TiZrMoIr in F-43m (cell parameters taken from TiTaMoIr) was studied in r2SCAN, where its DOS within ~0.2 eV of EF equals 0.760 states/eV per atom, its mean Fermi speed equals 3.916 10⁵ m/s, its direction-averaged ωp equals 5.313 eV and its bulk resistivity × MFP, directional mean equals 8.609 10⁻¹⁶ Ω m².
Ti2NbC in C2/m was studied in r2SCAN, where its unit-cell edge length a equals 5.128 Å, its length of lattice vector b equals 3.058 Å, its unit-cell edge length c equals 7.512 Å, its D_calc equals 5.829 g/cm3, its average nearest-neighbour interatomic distance equals 2.286 Å and its conventional unit-cell parameter β equals 103.9 °.
LaCo3Cu2 in P6/mmm was studied in WC, where its magnetization M equals 0.6 μB/atom.
Rh3CuAl2 in P4/mmm was studied in HSE06, where its DOS within ~0.2 eV of EF equals 0.315 states/eV per atom.
ordered Ga0.6In0.4Bi in I-4m2 (biaxially strained by +2.4% in the (100) plane) was studied in r2SCAN, where its lowest q = 0 optical phonon frequency ν_opt (minus sign if imaginary) equals 26.96 cm⁻¹.
Within PBEsol, Na2MnSnS4 in I-4 (on the lattice of Na2MnSnSe4) is found to have an average nearest-neighbour interatomic distance of 2.567 Å and an average S-site bond length (4 nearest neighbors) of 2.725 Å.
Within r2SCAN, TaRuNiCu in Pmmm is found to have an e-ph coupling constant of 0.100 and an electronic mean free path ℓ at room temperature of 26.26 nm.
Rh3Zn in Pmmm was studied in rev-vdW-DF2, where its V/N equals 14 Å³/atom.
ordered Ca2ZnSb0.5As0.5Bi in Cm was studied in AM05 (remark: doubtful: the gap is so narrow that the bands may be inverted), where its average electron effective mass equals 0.30 m0.
Within LDA, SrMgSe2 in R3m is found to have a computed smallest direct gap of 2.131 eV.
Sc3InAlN5 in I4mm was studied in mTASK, where its computed bandgap equals 1.4 eV.
Within BLYP, Mg3ZnSn2O8 in R-3m is found to have a mean electronic dielectric constant ε∞ of 3.958 and a n∞ (orientational average) of 1.990.